RPBE//r²SCAN+rVV10 gives H adsorbed on clean NiAl(110), coverage 13.0 nm⁻² (0.92 nm² supercell) (remark: r2SCAN+rVV10 missed its lab check on level shifts) a work function of 4.31 eV and a change in work function from the unmodified surface of -0.31 eV.
r²SCAN+rVV10 gives scandium adatom on freestanding polycrystalline-type graphene with a 21.8° tilt grain boundary of pentagon-heptagon (5-7) dislocations (as-landed position, N_sheet = 96 with PBC) a work function (on the atom's side) of 3.83 eV.
rev-vdW-DF2//r²SCAN+rVV10 gives the Ag(100) surface carrying 18.1 adsorbed chlorine atoms per nm², with no termination before adsorption (1.33 nm² supercell) (remark: a rebuilt layer, which a real surface needn't reach; r2SCAN+rVV10 missed its lab check on level shifts) a work function of 6.43 eV and a change in work function from the unmodified surface of 1.90 eV.
r2SCAN predicts that a free-standing [110] nanowire (d = 0.6 nm) of tungsten (Im-3m) (8 atoms per unit cell) (remark: this method missed its lab check on elements' work functions; magnetic here, unlike the bulk, perhaps spuriously) has a work function of 4.23 eV.